First-principles data

formula, system, functional, remark, desorption energy of the gaseous product [eV]
"alpha-cristobalite SiO2 (101) surface, single silanol coverage 4.9 /nm²", "reaction O-SiMe3* + Hf(NEtMe)4 → O-Hf(NEtMe)3* + SiMe3(NEtMe) (inhibitor's displacement; following O-H* + SiMe3(NMe2) → O-SiMe3* + HNMe2; the grafted Si is bonded to one O of the surface), periodic surface cell, 1.63 nm²", RPBE//r2SCAN+rVV10, not checked against measurements; includes a rearrangement after desorption; other bonds change too, -2.87
otherwise clean silicon (001)-(2×1) surface, "reaction Ga(C2H5)2* → GaC2H5* + H* + C2H4(g) (β-hydride elimination; the group's β H atom goes to a surface Si atom that is three or more bonds from its site) at the two atoms of one dimer (Si-Ga(C2H5)2 and Si-H), periodic surface cell, 2.36 nm²", HSE06-D3(BJ)//r2SCAN+rVV10, not checked against measurements; the surface rearranged as it relaxed, 0.46
(0001) surface of β-Si3N4 covered by 6.0 NH2 and 6.0 NH per nm², "reaction N-H* + SiMe3(NEt2) → N-SiMe3* + HNEt2 (first ligand exchange), periodic surface cell, 1.50 nm²", ωB97M-V//r2SCAN+rVV10 with a CCSD(T) cluster correction, not checked against measurements; includes a rearrangement after desorption; the by-product is still bonded, -1.42
Si(001)-2x1:Cl, "reaction SiH4(g) + Cl* → SiH3* + HCl(g) (exchange with a surface group; the two bonds swap partners) at a surface Ge atom next to Si, periodic surface cell, 2.36 nm²", RPBE//r2SCAN+rVV10, not checked against measurements; includes a rearrangement after desorption; other bonds change too, -0.89
"fluorinated monoclinic HfO2(-111), with 18.3 F per nm²", "ligand transfer F* + Hhfac → hfac* + HF, which hands hfac to a top Hf atom (originally bonded to 5 F and 3 O), 1.31 nm² cell", r2SCAN+rVV10, "not checked against measurements; includes a rearrangement after desorption; the starting site has a lower form; the surface is metastable, as it has a lower form", 0.01